Relaxed structures from a DFT study of a C vacancy near the interface of nitrided SiO2 on the polar faces of 4H-SiC

They can include metastable forms and reference structures, such as a clean host or a free molecule. Learned potentials proposed many of the starting structures, and made any amorphous part.

A periodic cell (C82H3N13O62Si122), relaxed in r2SCAN:
282
Lattice="11.0972 0 0 -0.4268 11.089 0 -0.4669 -0.38 26.8402" pbc="T T T"
C 8.004 0.711 0.538
C 2.039 2.071 0.718
C 3.301 7.3 0.706
C 0.221 7.964 0.704
C 10.143 2.951 0.799
C 6.355 6.525 0.765
N 5.024 1.388 0.922
C 1.231 5.071 0.864
N 8.395 8.796 0.89
N 5.425 9.575 0.867
N 2.468 10.261 0.944
N 10.561 10.982 0.901
N 7.114 3.619 0.974
N 4.212 4.296 0.973
N 9.27 5.836 1.009
Si 9.745 1.145 1.309
Si 5.045 7.864 1.287
Si 2.011 8.563 1.341
Si 10.063 9.302 1.308
Si 7.123 10.018 1.255
Si 1.594 0.335 1.365
Si 6.7 1.913 1.351
Si 3.776 2.599 1.361
Si 0.778 3.345 1.427
Si 8.794 4.147 1.438
Si 5.861 4.786 1.443
Si 2.962 5.524 1.43
Si 8.068 7.087 1.407
Si 4.159 10.768 1.363
Si -0.14 6.262 1.476
C 9.704 1.143 3.214
C 6.733 1.865 3.242
C 5.017 7.782 3.2
C 2.014 8.508 3.233
C 10.146 9.25 3.217
C 7.153 10.039 3.185
C 4.166 10.743 3.248
C 1.599 0.388 3.252
C 3.735 2.6 3.256
C 0.764 3.345 3.292
C 8.854 4.099 3.303
C 5.879 4.836 3.305
C 2.904 5.572 3.295
C -0.098 6.297 3.323
C 8.004 7.066 3.281
Si 6.302 0.149 3.878
Si 3.31 0.878 3.89
Si 0.32 1.615 3.885
Si 8.43 2.363 3.892
Si 5.449 3.097 3.899
Si 2.475 3.835 3.91
Si 10.57 4.572 3.929
Si 7.58 5.338 3.926
Si 4.606 6.071 3.904
Si 1.614 6.796 3.91
Si 9.713 7.549 3.912
Si 6.725 8.307 3.861
Si 3.734 9.015 3.864
Si 0.744 9.749 3.878
Si 8.861 10.497 3.852
C 6.308 0.145 5.778
C 3.317 0.879 5.782
C 0.324 1.618 5.774
C 8.441 2.362 5.786
C 5.459 3.099 5.787
C 2.472 3.837 5.789
C 10.576 4.582 5.809
C 7.585 5.334 5.806
C 4.608 6.069 5.788
C 1.615 6.799 5.796
C 9.718 7.546 5.799
C 6.728 8.29 5.767
C 3.741 9.011 5.767
C 0.755 9.745 5.773
C 8.867 10.487 5.761
Si 1.605 0.382 6.392
Si 9.717 1.118 6.397
Si 6.736 1.868 6.414
Si 3.753 2.605 6.406
Si 0.762 3.343 6.408
Si 8.862 4.096 6.412
Si 5.879 4.83 6.419
Si 2.902 5.564 6.402
Si -0.096 6.318 6.42
Si 8.011 7.059 6.423
Si 5.028 7.791 6.407
Si 2.038 8.522 6.416
Si 10.151 9.265 6.421
Si 7.16 10.005 6.408
Si 4.173 10.737 6.403
C 1.608 0.378 8.268
C 9.719 1.111 8.277
C 6.74 1.871 8.302
C 3.76 2.608 8.283
C 0.763 3.346 8.291
C 8.861 4.104 8.287
C 5.88 4.827 8.307
C 2.907 5.557 8.271
C -0.092 6.327 8.303
C 8.022 7.053 8.317
C 5.037 7.783 8.29
C 2.051 8.521 8.311
C 10.163 9.264 8.323
C 7.164 9.998 8.303
C 4.177 10.736 8.294
Si -0.086 -0.098 8.942
Si 8.015 0.634 8.935
Si 5.029 1.375 8.928
Si 2.061 2.087 8.886
Si 10.12 2.846 8.87
Si 7.164 3.601 8.937
Si 4.174 4.331 8.937
Si 1.198 5.103 8.889
Si 9.311 5.819 8.949
Si 6.311 6.553 8.941
Si 3.336 7.269 8.916
Si 5.452 9.499 8.939
Si 2.463 10.257 8.927
Si 0.354 8.039 8.979
Si 8.453 8.779 8.954
C 10.106 2.842 10.72
C 8.01 0.635 10.832
C 5.025 1.38 10.818
C 2.064 2.081 10.751
C 7.172 3.604 10.834
C 4.175 4.326 10.847
C 1.201 5.112 10.752
C 6.325 6.545 10.832
C 3.354 7.229 10.784
C 5.439 9.485 10.839
C 2.459 10.28 10.814
C -0.084 -0.089 10.853
C 9.333 5.821 10.862
C 0.388 8.046 10.931
C 8.467 8.784 10.851
Si 0.751 3.344 11.15
Si 9.725 1.147 11.442
Si 6.722 1.876 11.441
Si 8.897 4.08 11.447
Si 4.163 10.741 11.444
Si 1.607 0.408 11.508
Si 3.732 2.599 11.451
Si 5.89 4.826 11.468
Si 2.877 5.54 11.47
Si -0.044 6.304 11.519
Si 8.029 7.055 11.452
Si 5.021 7.739 11.488
Si 2.183 8.527 11.458
Si 10.178 9.287 11.519
Si 7.145 9.997 11.458
C 0.723 3.349 12.874
C 9.715 1.173 13.343
C 6.671 1.863 13.313
C 8.008 7.063 13.318
C 7.111 9.999 13.345
C 4.069 10.689 13.327
C 3.705 2.597 13.362
C 8.905 4.063 13.381
C 5.905 4.823 13.375
C 2.861 5.442 13.424
C 4.903 7.728 13.388
C 10.172 9.313 13.432
C 1.559 0.503 13.522
C -0.044 6.3 13.494
Si 3.21 8.936 13.551
Si 6.214 0.112 13.938
Si 0.329 1.867 13.896
Si 8.392 2.35 13.933
Si 2.228 3.68 13.866
Si -0.37 4.388 13.911
Si 7.634 5.335 13.912
Si 3.321 0.886 13.997
Si 5.426 3.122 13.983
Si 4.573 5.976 14.043
Si 9.695 7.587 13.996
Si 6.635 8.263 13.96
Si 8.822 10.542 13.958
Si 0.828 9.817 14.15
Si 1.621 6.385 14.367
O 2.665 7.809 14.839
C 0.738 3.313 15.196
H 6.665 8.257 15.443
O 7.769 5.434 15.549
O 3.633 0.943 15.629
O 8.372 2.172 15.573
O 8.562 10.719 15.597
N 6.287 0.379 15.687
N 5.366 3.091 15.749
O 4.545 5.671 15.694
N 9.444 7.679 15.713
N 0.664 9.237 15.877
N 1.397 6.321 16.082
Si 7.912 0.728 16.187
Si 5.053 1.449 16.283
H 0.742 3.281 16.287
Si 1.831 8.014 16.307
Si 8.781 6.284 16.466
Si 4.97 4.473 16.73
Si 10.387 8.661 16.761
O 10.018 5.293 16.917
Si 0.33 5.973 17.35
O 2.726 8.288 17.611
O 8.027 6.859 17.744
O 7.917 0.835 17.768
O 3.844 3.885 17.796
O 6.033 5.138 17.781
O 0.013 7.551 17.751
O 4.904 1.499 17.902
O 9.698 9.567 17.899
Si 6.742 6.356 18.569
Si 3.931 2.539 18.712
O 5.789 7.651 18.734
O 2.459 1.884 18.842
O 0.94 5.426 18.752
O 0.147 0.62 18.85
O 1.882 10.289 19.035
Si 2.427 8.773 19.151
Si 7.574 0.363 19.262
O 5.958 10.345 19.287
Si 9.931 10.403 19.258
Si 1.661 0.634 19.438
Si 5.434 8.868 19.739
O 8.49 10.771 19.813
O 1.438 7.744 19.935
O 3.835 8.867 19.919
O 7.36 5.864 19.973
O 7.363 1.718 20.11
Si 0.596 6.34 20.081
O 4.499 2.75 20.204
O 10.052 6.284 20.177
O -0.423 9.74 20.58
O 8.853 3.9 20.814
Si 8.727 5.531 20.773
O 1.523 0.706 21.066
O 6.1 8.499 21.155
Si 7.848 2.714 21.302
O 1.127 5.691 21.455
Si 5.05 2.609 21.716
O 6.466 3.396 21.831
Si 0.206 10.638 21.806
O 5.396 1.083 22.164
O 7.577 10.416 22.168
O 8.536 6.075 22.268
O 8.575 1.854 22.473
Si 6.562 9.217 22.511
O 10.515 0.135 22.681
O 3.927 3.142 22.736
O 1.206 9.886 22.837
Si 8.952 0.354 22.968
Si 1.256 5.809 23.054
O 5.295 9.829 23.297
O 7.298 8.144 23.419
Si 7.695 6.597 23.52
O 2.331 6.938 23.466
Si 5.255 0.259 23.553
O 1.789 4.394 23.593
O 6.37 5.684 23.684
O -0.135 6.175 23.766
O 3.688 0.235 23.872
Si 3.153 3.673 24.042
Si 2.01 10.361 24.173
O 8.632 0.042 24.544
O 4.584 7.322 24.703
O 6.135 0.894 24.779
O 4.171 4.683 24.787
Si 5.273 5.857 24.846
O 8.599 6.562 24.841
Si 2.989 7.539 24.806
O 2.572 9.074 24.947
O 1.48 0.136 25.138
O 2.643 2.529 25.063
Si 10.091 6.076 25.126
O -0.053 2.181 25.207
O 8.271 2.385 25.347
Si 7.607 0.881 25.502
O 9.967 4.487 25.464
Si 1.416 1.66 25.688
Si 9.734 2.927 25.824
O 2.526 6.714 26.131
O -0.299 7.167 26.135
O 6.119 5.857 26.214
H 0.805 4.701 26.614

A periodic cell (C82H3N13O62Si122, charge -1, net moment 1 μB), relaxed in r2SCAN:
282
Lattice="11.0972 0 0 -0.4268 11.089 0 -0.4669 -0.38 26.8402" pbc="T T T"
C 7.995 0.703 0.542
C 2.035 2.062 0.716
C 3.296 7.291 0.7
C 0.217 7.951 0.694
C 10.138 2.942 0.798
C 6.349 6.517 0.76
N 5.017 1.379 0.922
C 1.225 5.061 0.863
N 8.388 8.787 0.888
N 5.419 9.566 0.866
N 2.462 10.251 0.942
N 10.555 10.972 0.898
N 7.107 3.611 0.972
N 4.206 4.287 0.971
N 9.263 5.826 1.006
Si 9.739 1.136 1.311
Si 5.039 7.854 1.288
Si 2.006 8.553 1.34
Si 10.058 9.29 1.305
Si 7.117 10.008 1.259
Si 1.588 0.325 1.365
Si 6.693 1.904 1.355
Si 3.77 2.59 1.364
Si 0.773 3.336 1.429
Si 8.788 4.138 1.438
Si 5.854 4.778 1.442
Si 2.956 5.516 1.429
Si 8.062 7.077 1.408
Si 4.152 10.759 1.365
Si -0.146 6.252 1.473
C 1.592 0.379 3.25
C 9.697 1.133 3.213
C 6.726 1.857 3.241
C 5.009 7.773 3.199
C 2.007 8.498 3.232
C 10.141 9.239 3.214
C 7.146 10.029 3.185
C 4.158 10.733 3.248
C 3.727 2.592 3.256
C 0.758 3.336 3.292
C 8.847 4.09 3.301
C 5.871 4.828 3.303
C 2.896 5.564 3.293
C -0.104 6.289 3.32
C 7.997 7.057 3.28
Si 6.295 0.14 3.88
Si 3.302 0.87 3.893
Si 0.314 1.606 3.888
Si 8.424 2.354 3.894
Si 5.441 3.089 3.901
Si 2.468 3.829 3.914
Si 10.563 4.565 3.932
Si 7.572 5.329 3.928
Si 4.598 6.062 3.909
Si 1.606 6.787 3.914
Si 9.707 7.539 3.916
Si 6.716 8.297 3.864
Si 3.726 9.006 3.868
Si 0.737 9.739 3.881
Si 8.855 10.486 3.854
C 6.3 0.136 5.774
C 3.309 0.872 5.781
C 0.318 1.609 5.774
C 8.434 2.352 5.782
C 5.45 3.091 5.783
C 2.464 3.833 5.791
C 10.568 4.575 5.808
C 7.576 5.325 5.804
C 4.597 6.06 5.791
C 1.606 6.789 5.799
C 9.711 7.537 5.8
C 6.716 8.28 5.767
C 3.731 9.001 5.769
C 0.747 9.735 5.774
C 8.861 10.476 5.759
Si 1.598 0.372 6.401
Si 9.711 1.109 6.402
Si 6.728 1.859 6.414
Si 3.745 2.599 6.41
Si 0.754 3.336 6.413
Si 8.853 4.086 6.415
Si 5.87 4.821 6.423
Si 2.892 5.559 6.419
Si -0.104 6.309 6.434
Si 8.002 7.05 6.427
Si 5.015 7.781 6.417
Si 2.028 8.511 6.426
Si 10.144 9.254 6.432
Si 7.152 9.995 6.409
Si 4.164 10.729 6.406
C 1.602 0.367 8.271
C 9.712 1.102 8.275
C 6.73 1.863 8.294
C 3.751 2.603 8.28
C 0.754 3.338 8.284
C 8.851 4.094 8.282
C 5.869 4.818 8.304
C 2.894 5.555 8.291
C -0.102 6.319 8.316
C 8.011 7.046 8.314
C 5.019 7.771 8.3
C 2.036 8.51 8.316
C 10.155 9.253 8.329
C 7.156 9.987 8.294
C 4.169 10.728 8.29
Si 8.004 0.624 8.933
Si 5.02 1.37 8.925
Si 2.05 2.081 8.891
Si 10.114 2.838 8.874
Si 7.155 3.591 8.938
Si 4.163 4.325 8.948
Si 1.183 5.087 8.913
Si 6.303 6.542 8.941
Si 5.446 9.491 8.937
Si 2.457 10.239 8.936
Si -0.094 -0.107 8.956
Si 9.296 5.809 8.953
Si 3.312 7.271 8.952
Si 0.346 8.032 9.011
Si 8.445 8.772 8.963
C 2.057 2.07 10.742
C 10.098 2.835 10.713
C 7.995 0.624 10.816
C 5.017 1.38 10.806
C 7.16 3.596 10.828
C 1.18 5.089 10.775
C 6.319 6.531 10.826
C 3.324 7.241 10.84
C 5.437 9.475 10.827
C 2.464 10.251 10.81
C -0.088 -0.095 10.854
C 4.165 4.323 10.851
C 9.307 5.809 10.851
C 8.456 8.779 10.854
C 0.375 8.038 10.968
Si 0.738 3.312 11.196
Si 9.708 1.145 11.443
Si 6.715 1.869 11.438
Si 4.165 10.746 11.423
Si 1.623 0.383 11.504
Si 3.714 2.593 11.455
Si 8.887 4.063 11.452
Si 5.882 4.815 11.475
Si 2.858 5.527 11.497
Si -0.084 6.278 11.534
Si 8.021 7.05 11.457
Si 5.024 7.724 11.46
Si 7.138 9.993 11.463
Si 2.156 8.544 11.568
Si 10.166 9.293 11.556
C 0.7 3.261 12.918
C 9.667 1.175 13.305
C 6.66 1.871 13.305
C 7.994 7.058 13.324
C 7.08 10.004 13.343
C 4.127 10.706 13.299
C 1.644 0.421 13.411
C 3.694 2.592 13.357
C 8.883 4.04 13.369
C 5.897 4.822 13.387
C 2.825 5.441 13.436
C 4.947 7.692 13.363
C 10.091 9.328 13.443
C -0.156 6.217 13.473
Si 3.557 8.938 13.623
Si 6.218 0.139 13.933
Si 8.379 2.343 13.914
Si 2.19 3.662 13.899
Si -0.389 4.325 13.922
Si 7.647 5.324 13.924
Si 3.327 0.863 13.958
Si 0.312 1.716 14.025
Si 5.406 3.117 13.977
Si 4.541 5.951 14.04
Si 9.681 7.601 13.994
Si 6.661 8.265 13.963
Si 8.776 10.568 13.995
Si 1.525 6.556 14.178
Si 0.173 10.413 14.569
C 0.743 3.28 15.238
O 3.165 8.864 15.21
H 6.644 8.244 15.445
O 3.579 0.948 15.602
O 8.338 2.176 15.56
O 7.881 5.413 15.554
O 8.39 10.683 15.62
N 6.221 0.409 15.683
N 5.324 3.102 15.746
O 4.553 5.7 15.695
N 9.473 7.711 15.718
N 1.56 6.668 15.937
N 0.637 9.385 15.951
Si 7.835 0.756 16.195
Si 2.01 8.357 16.21
Si 4.984 1.46 16.27
H 0.749 3.281 16.33
Si 8.929 6.256 16.445
Si 4.97 4.494 16.723
O 10.273 5.356 16.763
Si 10.398 8.688 16.796
Si 0.534 6.149 17.233
O 6.065 5.148 17.75
O 2.644 8.416 17.696
O 7.837 0.898 17.779
O 3.858 3.932 17.818
O 8.186 6.72 17.777
O -0.017 7.589 17.797
O 4.839 1.509 17.893
O 9.643 9.578 17.921
Si 6.832 6.324 18.541
Si 3.932 2.584 18.726
O 1.102 5.555 18.656
O 5.939 7.669 18.696
O 0.227 0.594 18.802
O 2.45 1.972 18.928
Si 2.458 8.824 19.239
Si 9.946 10.44 19.244
Si 7.574 0.406 19.276
O 6.005 10.338 19.335
O 2.026 10.382 19.274
Si 1.683 0.696 19.508
Si 5.506 8.835 19.732
O 8.967 -0.179 19.816
O 3.912 8.776 19.936
O 7.388 5.812 19.969
Si 0.651 6.366 20.022
O 1.437 7.811 20.011
O 7.335 1.748 20.144
O 10.107 6.219 20.142
O 4.552 2.789 20.204
O -0.433 9.782 20.584
Si 8.769 5.52 20.763
O 8.884 3.889 20.874
O 1.419 0.817 21.121
O 6.165 8.448 21.153
Si 7.858 2.717 21.339
O 1.168 5.683 21.406
Si 5.072 2.619 21.719
Si 0.185 10.669 21.819
O 6.485 3.403 21.889
O 5.403 1.085 22.155
O 8.556 6.129 22.237
O 7.591 10.399 22.158
O 8.577 1.834 22.499
Si 6.576 9.201 22.505
O 3.932 3.129 22.733
O 10.508 0.098 22.75
O 1.225 9.909 22.809
Si 8.944 0.332 22.987
Si 1.27 5.801 23.006
O 5.296 9.825 23.262
O 2.336 6.931 23.45
Si 5.261 0.253 23.537
Si 7.711 6.605 23.505
O 7.298 8.152 23.455
O 1.799 4.389 23.565
O 6.386 5.689 23.675
O -0.119 6.153 23.739
O 3.699 0.232 23.87
Si 3.157 3.67 24.031
Si 2.017 10.361 24.157
O 8.607 0.012 24.558
O 4.585 7.318 24.688
O 6.13 0.883 24.776
O 4.181 4.681 24.771
Si 5.283 5.857 24.832
O 8.619 6.544 24.823
Si 2.988 7.531 24.791
O 2.568 9.066 24.927
O 1.492 0.132 25.131
O 2.637 2.535 25.061
Si 10.111 6.06 25.104
O -0.056 2.165 25.207
O 8.27 2.368 25.347
Si 7.596 0.868 25.509
O 9.976 4.473 25.455
Si 1.418 1.655 25.684
Si 9.733 2.915 25.823
O 2.529 6.71 26.122
O -0.291 7.151 26.122
O 6.12 5.858 26.207
H 0.801 4.689 26.613

A periodic cell (C82H3N13O62Si122, charge +1, net moment 1 μB), relaxed in r2SCAN:
282
Lattice="11.0972 0 0 -0.4268 11.089 0 -0.4669 -0.38 26.8402" pbc="T T T"
C 7.989 0.709 0.543
C 2.025 2.074 0.719
C 3.285 7.301 0.715
C 0.205 7.963 0.705
C 10.127 2.953 0.803
C 6.342 6.524 0.769
N 5.001 1.388 0.932
C 1.211 5.072 0.875
N 8.372 8.796 0.899
N 5.403 9.577 0.878
N 10.541 10.982 0.907
N 7.092 3.619 0.981
N 4.19 4.297 0.985
N 9.247 5.837 1.021
N 2.445 10.261 0.955
Si 9.726 1.147 1.311
Si 6.68 1.912 1.349
Si 5.027 7.863 1.29
Si 1.99 8.563 1.346
Si 10.043 9.301 1.306
Si 7.102 10.018 1.258
Si 1.573 0.338 1.364
Si 3.754 2.6 1.368
Si 0.76 3.345 1.43
Si 8.773 4.147 1.437
Si 5.839 4.787 1.445
Si 2.941 5.527 1.437
Si 8.046 7.088 1.416
Si 4.135 10.768 1.367
Si -0.162 6.263 1.478
C 9.677 1.144 3.221
C 6.705 1.866 3.247
C 4.99 7.782 3.211
C 1.987 8.508 3.245
C 10.12 9.25 3.223
C 7.124 10.038 3.194
C 1.572 0.39 3.258
C 3.708 2.602 3.268
C 0.74 3.346 3.301
C 8.826 4.099 3.308
C 5.85 4.838 3.314
C 2.877 5.574 3.308
C -0.125 6.298 3.331
C 7.975 7.068 3.293
C 4.137 10.743 3.259
Si 6.273 0.151 3.88
Si 3.282 0.88 3.894
Si 0.293 1.616 3.887
Si 8.401 2.363 3.893
Si 5.422 3.099 3.903
Si 2.448 3.839 3.92
Si 10.541 4.572 3.929
Si 7.551 5.338 3.929
Si 4.578 6.073 3.913
Si 1.585 6.797 3.916
Si 9.684 7.549 3.914
Si 6.693 8.308 3.868
Si 3.706 9.016 3.869
Si 0.716 9.75 3.879
Si 8.831 10.498 3.851
C 6.271 0.148 5.786
C 3.283 0.883 5.793
C 0.29 1.619 5.783
C 8.403 2.361 5.792
C 5.425 3.102 5.798
C 2.44 3.844 5.81
C 10.54 4.579 5.814
C 7.549 5.333 5.814
C 4.572 6.072 5.807
C 1.579 6.8 5.812
C 9.679 7.546 5.806
C 6.685 8.291 5.784
C 3.704 9.013 5.783
C 0.718 9.746 5.782
C 8.827 10.489 5.764
Si 1.571 0.384 6.391
Si 9.679 1.12 6.394
Si 6.699 1.869 6.419
Si 3.721 2.609 6.414
Si 0.726 3.345 6.41
Si 8.824 4.094 6.412
Si 5.844 4.832 6.427
Si 2.868 5.573 6.423
Si -0.137 6.314 6.416
Si 7.968 7.057 6.424
Si 4.985 7.792 6.424
Si 2 8.523 6.42
Si 10.108 9.267 6.412
Si 7.119 10.007 6.409
Si 4.138 10.74 6.407
C 1.57 0.382 8.276
C 9.677 1.113 8.28
C 6.696 1.87 8.317
C 3.724 2.611 8.301
C 0.724 3.348 8.299
C 8.816 4.099 8.292
C 5.837 4.83 8.325
C 2.867 5.574 8.315
C -0.143 6.319 8.304
C 7.967 7.051 8.326
C 4.978 7.785 8.33
C 1.996 8.527 8.332
C 10.107 9.268 8.317
C 7.113 10.001 8.312
C 4.137 10.738 8.308
Si -0.129 -0.094 8.928
Si 7.974 0.635 8.937
Si 4.988 1.372 8.945
Si 2.023 2.093 8.884
Si 10.08 2.846 8.87
Si 7.12 3.599 8.943
Si 1.152 5.102 8.898
Si 9.256 5.814 8.943
Si 0.281 8.033 8.948
Si 8.395 8.778 8.942
Si 2.426 10.266 8.925
Si 4.135 4.333 8.956
Si 6.258 6.554 8.958
Si 3.274 7.291 8.964
Si 5.406 9.503 8.954
C 10.069 2.839 10.724
C -0.123 -0.09 10.84
C 7.971 0.632 10.841
C 2.031 2.083 10.751
C 7.125 3.599 10.844
C 1.152 5.108 10.767
C 8.394 8.78 10.841
C 2.419 10.274 10.83
C 4.98 1.362 10.854
C 4.133 4.333 10.872
C 9.265 5.812 10.857
C 6.251 6.551 10.867
C 3.245 7.292 10.915
C 0.276 8.034 10.889
C 5.393 9.485 10.868
Si 0.713 3.336 11.158
Si 9.689 1.146 11.437
Si 8.852 4.068 11.446
Si 1.975 8.575 11.385
Si 1.572 0.419 11.483
Si 6.686 1.871 11.454
Si 3.693 2.597 11.471
Si 5.851 4.82 11.493
Si 2.824 5.531 11.508
Si -0.118 6.277 11.506
Si 7.972 7.05 11.454
Si 4.962 7.761 11.525
Si 10.09 9.29 11.463
Si 7.101 9.999 11.466
Si 4.126 10.722 11.491
C 0.713 3.308 12.885
O 1.96 8.869 13.131
C 9.702 1.156 13.338
C 6.66 1.862 13.325
C 7.977 7.053 13.323
C 3.682 2.573 13.385
C 8.882 4.04 13.37
C 5.895 4.814 13.408
C 2.838 5.417 13.438
C 10.102 9.295 13.37
C 7.085 9.991 13.358
C 4.094 10.66 13.417
C 1.572 0.425 13.498
C -0.121 6.239 13.467
C 4.894 7.7 13.464
Si 0.322 1.825 13.907
Si 8.383 2.344 13.933
Si 2.201 3.664 13.898
Si -0.399 4.347 13.915
Si 7.645 5.319 13.945
Si 6.232 0.138 13.98
Si 3.322 0.869 14.042
Si 5.412 3.11 14.011
Si 9.671 7.564 13.976
Si 6.666 8.256 14.002
Si 0.665 9.791 14.011
Si 8.78 10.544 13.955
Si 4.546 5.922 14.08
Si 3.596 8.919 14.084
Si 1.557 6.431 14.274
C 0.717 3.267 15.21
H 6.684 8.253 15.484
O 8.378 2.187 15.569
O 7.922 5.449 15.558
N 0.813 9.237 15.648
O 8.543 10.728 15.586
N 6.293 0.397 15.721
O 3.627 0.949 15.667
O 4.557 5.682 15.723
N 9.523 7.742 15.682
N 5.362 3.099 15.77
N 1.66 6.513 15.991
Si 2.239 8.219 16.014
Si 7.925 0.752 16.21
Si 5.051 1.462 16.325
H 0.703 3.233 16.299
Si 8.962 6.304 16.46
Si -0.525 8.701 16.667
Si 5.016 4.492 16.766
O 10.292 5.383 16.764
Si 0.572 6.12 17.274
O 2.783 8.451 17.521
O 6.132 5.169 17.739
O 0.088 7.618 17.706
O 9.977 9.733 17.745
O 7.963 0.89 17.78
O 8.206 6.804 17.763
O 4.913 1.522 17.935
O 3.913 3.933 17.853
Si 6.869 6.363 18.55
O 1.104 5.529 18.689
O 5.94 7.682 18.676
Si 3.987 2.587 18.773
O 0.195 0.727 18.934
O 2.505 1.975 18.934
O 1.951 10.38 19.033
Si 2.488 8.852 19.08
Si 10.047 10.433 19.206
Si 7.657 0.344 19.263
O 6.003 10.373 19.253
Si 1.719 0.704 19.503
Si 5.509 8.88 19.686
O 8.548 10.628 19.694
O 3.91 8.867 19.829
O 1.504 7.82 19.872
O 7.444 5.85 19.96
Si 0.691 6.399 20.037
O 10.145 6.271 20.137
O 7.513 1.676 20.153
O 4.608 2.796 20.236
O -0.337 9.757 20.538
O 8.95 3.898 20.815
Si 8.821 5.529 20.758
O 1.591 0.712 21.13
O 6.153 8.517 21.112
Si 7.962 2.709 21.328
O 1.214 5.774 21.426
Si 5.148 2.619 21.749
Si 0.26 10.616 21.811
O 6.576 3.382 21.855
O 7.606 10.458 22.134
O 5.46 1.077 22.158
O 8.597 6.078 22.249
O 8.689 1.868 22.51
Si 6.608 9.236 22.471
O 10.553 0.072 22.687
O 4.03 3.138 22.777
O 1.244 9.849 22.846
Si 9.001 0.345 22.979
Si 1.317 5.831 23.032
O 5.335 9.819 23.27
O 7.366 8.165 23.363
Si 5.286 0.244 23.537
O 1.861 4.402 23.523
Si 7.74 6.614 23.487
O 2.376 6.96 23.482
O 6.399 5.725 23.676
O 3.717 0.228 23.845
O -0.078 6.152 23.765
Si 3.202 3.686 24.043
Si 2.041 10.36 24.174
O 8.649 0.027 24.548
O 4.615 7.345 24.749
O 6.146 0.873 24.78
O 4.202 4.709 24.799
Si 5.31 5.88 24.849
O 8.638 6.579 24.812
Si 3.017 7.555 24.829
O 2.604 9.091 24.979
O 1.51 0.153 25.124
O 2.65 2.559 25.067
Si 10.121 6.075 25.109
O -0.05 2.186 25.21
O 8.272 2.375 25.349
Si 7.615 0.868 25.498
O 9.964 4.491 25.468
Si 1.427 1.675 25.678
Si 9.732 2.929 25.821
O 2.526 6.719 26.14
O -0.291 7.162 26.138
O 6.15 5.86 26.225
H 0.788 4.702 26.625
